First-principles data

1. TiNF (F-43m): PBEsol (remark: without LO-TO splitting) highest phonon wavenumber at q = 0 (without LO–TO splitting) 529 cm^-1
2. tetragonal MgO₂Zn (No. 115), biaxial ε∥ = +2.4%, (100) plane: PBE c lattice constant 4.660 Å, crystal density 3.997 g cm⁻³, mean nearest-neighbor separation 2.008 Å, shortest Zn–neighbor distance in the first coordination shell 2.025 Å, longest Zn–X distance (X = first-shell neighbor) 2.037 Å, out-of-plane strain normal to (100) -1.781 %
3. tetragonal Al₂CoNi (No. 123): PBE atomic volume 11.9 Å³/atom
4. HfZrGe2O8 (P2), +1% biaxial strain in the (100) plane: GW (G0W0 from PBE) calculated lowest direct bandgap 5.549 eV
5. tetragonal GeHfO₈SiZr (No. 82), biaxial ε∥ = -0.8%, (001) plane: PBE atomic volume 10.3 Å³/atom
6. cubic Ni₄Sb₄YYb₃ (No. 215), at 12 gigapascals: PBEsol total magnetic moment per atom 0.10 μB/atom
7. monoclinic Bi₂S₃Sb₂Te₃ (No. 8), uniaxial strain ε = +1.5% along [010]: PET-MAD-S 1.6+D3(BJ) (machine-learned potential) strain energy 1.104 meV per atom, uniaxial stress σ (positive in tension) 0.791 GPa
8. orthorhombic HfO₆Pb₂Ti (No. 25), biaxial ε∥ = +1.6%, (001) plane: r2SCAN calculated Eg 2.71 eV
9. tetragonal GaO₂SSr (No. 123), lattice fixed to that of SrFeSO₂: LDA mean nearest-neighbor separation 2.158 Å, mean Ga-site bond distance (CN = 4) 1.940 Å
10. orthorhombic CrHfN₄Ti₂ (No. 47), biaxial ε∥ = +1%, (001) plane: rVV10 density of states N(E) averaged over approximately EF ± 0.2 eV 0.410 states/eV per atom, spin polarization P close to the Fermi level -7.61 %, max. atomic spin moment ms 2.027 μB
11. cubic BaZrO3 (Pm-3m), -1.5% biaxial strain in the (001) plane: r2SCAN (remark: doubtful) hole eff. mass (directional harmonic avg.) 1.237 m₀
12. tetragonal Au₂LiN (No. 123): MACE-MPA-0 (machine-learned potential) C44 14.73 GPa, Poisson's ratio (Hill) 0.346, longitudinal acoustic velocity (polycrystalline average) 3.095 km s⁻¹, polycrystalline shear wave velocity 1.500 km s⁻¹, Debye temperature from elastic wave velocities 191.3 K
13. orthorhombic C₄IrSc₃ (No. 71): optB86b-vdW calculated Eg 0.00 eV
14. F₈SnTi, two-dimensional crystal, biaxially strained in plane by +2%: LAK valence band maximum below the vacuum level 11.28 eV
15. monoclinic PtS₂Se₂V (No. 10): PBE+D3(BJ) total magnetic moment per atom 0.20 μB/atom
16. beta-NaFeO2-type zinc germanium nitride, (001) biaxial strain, ε∥ = +3%, ε⊥ = 0: PBEsol hole eff. mass (directional harmonic avg.) 0.363 m₀, avg. in-plane stress (+ = tension) 11.63 GPa